| formula | space group | functional | result |
|---|---|---|---|
| ScFe₄P₂ | P4₂/mnm | r2SCAN+SOC | magnetic anisotropy constant 0.84 MJ/m³; magnetic anisotropy energy 0.12 meV per magnetic atom; magnetic anisotropy field 1.7 T; magnetic hardness parameter 0.81; bound on the energy product 320 kJ/m³ |
| manganese thiophosphate (MnPS₃) | R3̄ | r2SCAN+SOC | magnetic anisotropy constant 0.0037 MJ/m³; magnetic anisotropy energy 0.0024 meV per magnetic atom |
| TaV₃Te₈ | P6̄m2 | r2SCAN+SOC | magnetic anisotropy constant -6.14 MJ/m³; magnetic anisotropy energy -3.0 meV per magnetic atom |
| VCo5Ga2 | I4/mmm | r2SCAN+SOC | magnetic anisotropy constant -0.0088 MJ/m³; magnetic anisotropy energy -0.0010 meV per magnetic atom |
| Y3Mn4Ge4 | Immm | r2SCAN+SOC | magnetic anisotropy constant 0.043 MJ/m³; magnetic anisotropy energy 0.014 meV per magnetic atom |
| MgMn₄Pd₁₅ | P4/mmm | r2SCAN+SOC | magnetic anisotropy constant -0.25 MJ/m³; magnetic anisotropy energy -0.12 meV per magnetic atom |
| Gd₂VO₄(PO₄) | I4̄m2 | r2SCAN+SOC | magnetic anisotropy constant 0.21 MJ/m³; magnetic anisotropy energy 0.10 meV per magnetic atom |
| Hf₂Mn₃Si | P6₃/mmc | r2SCAN+SOC | magnetic anisotropy constant 2.90 MJ/m³; magnetic anisotropy energy 0.54 meV per magnetic atom |
| Ba₄FeRuO₈ | Cmmm | r2SCAN+SOC | magnetic anisotropy constant 0.013 MJ/m³; magnetic anisotropy energy 0.0090 meV per magnetic atom |
| NaLi₂MnO₄ | Pmn2₁ | r2SCAN+SOC | magnetic anisotropy constant 0.0032 MJ/m³; magnetic anisotropy energy 0.0018 meV per magnetic atom |
| Ti3TaPd2 | P4/mmm | r2SCAN+SOC | magnetic anisotropy constant 0.67 MJ/m³; magnetic anisotropy energy 0.41 meV per magnetic atom |
| MnV(PO4)2(OH)2 | P-1 | r2SCAN+SOC | magnetic anisotropy constant 0.083 MJ/m³; magnetic anisotropy energy 0.043 meV per magnetic atom |
| Ti₂In₅ | P4/mbm | r2SCAN+SOC | magnetic anisotropy constant -0.073 MJ/m³; magnetic anisotropy energy -0.035 meV per magnetic atom |
| Zr3VZn8 | R3m | r2SCAN+SOC | magnetic anisotropy constant -0.0026 MJ/m³; magnetic anisotropy energy -0.0031 meV per magnetic atom |
| CrVO₂Br₂ | Pmm2 | r2SCAN+SOC | magnetic anisotropy constant 0.068 MJ/m³; magnetic anisotropy energy 0.023 meV per magnetic atom |
| C₂₈H₃₂Cl₂MnN₈O₂ | P1̄ | r2SCAN+SOC | magnetic anisotropy constant 0.0035 MJ/m³; magnetic anisotropy energy 0.016 meV per magnetic atom |